DFT results

trigonal RbCrS2O8 (P-3), in the unit cell of KCrS2O8; DFT-HSE06 (remark: doubtful); average electron effective mass 6.74 m_e
trigonal Al6Se5S (P3m1); HLE17; average electron effective mass 0.58 m_e
tetragonal Sr2Ca2AsBiO (I4mm), (110) in-plane biaxial strain of +3%; DFT-PBEsol; average electron effective mass 0.20 m_e
monoclinic InGaAl6P8 (Cm); DFT-r2SCAN (remark: doubtful); average electron effective mass 0.42 m_e
hexagonal HgO, [11-20] axis strained by +2%, remaining dimensions unchanged; r2SCAN+D3(BJ); average electron effective mass 2.05 m_e
tetragonal HoY2O4I (P4/mmm); DFT-r2SCAN; average electron effective mass 0.85 m_e
monoclinic C22H14N2O2S (C2/c), (100) in-plane biaxial strain of +1.6%; rVV10 (remark: doubtful); average electron effective mass 4.23 m_e
monoclinic C8H7NO2 (P2_1); rVV10 (remark: doubtful); average electron effective mass 4.10 m_e
rhombohedral CdPb4S4Se (R3m), ε_[11-20] = +1.5%, uniaxial; DFT-PBEsol; average electron effective mass 0.14 m_e
monoclinic C4O2S4 (P2_1/c); rVV10; average electron effective mass 2.91 m_e
monoclinic ScAg3As2O8 (C2/m); MS2; average electron effective mass 0.36 m_e
SiCl4 (I-43m), at 0.5 GPa; r2SCAN+D3(BJ); average electron effective mass 0.78 m_e
monoclinic CaBiSe2Br (C2/m); DFT-r2SCAN; average electron effective mass 0.32 m_e
Mg2ZrTiO6 (P4/mmm); DFT-HSE06; average electron effective mass 0.32 m_e
PtO2, sheet, on the lattice of SnO2; DFT-PBEsol (remark: doubtful); average electron effective mass 2.47 m_e
Li2InBS4 (I-4); optPBE-vdW; average electron effective mass 0.43 m_e
cubic Ba2BiTaO6, at p = 2.5 GPa; DFT-HSE06; average electron effective mass 0.73 m_e
orthorhombic Li2CuTaSe2S2 (Fmm2); DFT (LDA); average electron effective mass 0.52 m_e
monoclinic C4H8N2O4 (C2/m), shear strain of +2.4% between the [100] and [010] directions; rVV10 (remark: doubtful); average electron effective mass 1.82 m_e
monoclinic BaSrBi4O12 (C2/m), (001) in-plane biaxial strain of -1.6%; DFT-r2SCAN; average electron effective mass 0.43 m_e
monoclinic Y3Al3Ta2O14 (C2); mBJ; average electron effective mass 2.06 m_e
NaScO2 (R-3m); r2SCAN+D3(BJ); average electron effective mass 0.52 m_e
orthorhombic Ag2SiS3 (Cmc2_1); DFT-r2SCAN; average electron effective mass 0.24 m_e
monoclinic NbOI3 (C2); r2SCAN+D3(BJ) (remark: doubtful); average electron effective mass 4.06 m_e
tetragonal PbCu2O2 (I4_1/amd); mBJ; average electron effective mass 0.39 m_e
C5Cl3MnO5Sn (P21/c), +2% biaxial strain in the (001) plane; rVV10; average electron effective mass 1.85 m_e
CaOF (C2/m), +2.4% biaxial strain in the (001) plane; DFT (LDA); average electron effective mass 1.11 m_e
trigonal Ti2N2O (P-3m1); TM; average electron effective mass 0.72 m_e
tetragonal Cu2InBS4 (I-4); TASK; average electron effective mass 0.29 m_e
monoclinic Cd2As3I (C2/c), (010) in-plane biaxial strain of +1%; DFT-PBEsol; average electron effective mass 0.25 m_e
rhombohedral Bi3InSe6 (R-3m), R-3m chemical order, 17% hetero-pairs; r2SCAN+D3(BJ); average electron effective mass 0.21 m_e
hexagonal BN (P-6m2), ε_[1-100] = +3%, uniaxial; r2SCAN+rVV10; average electron effective mass 0.72 m_e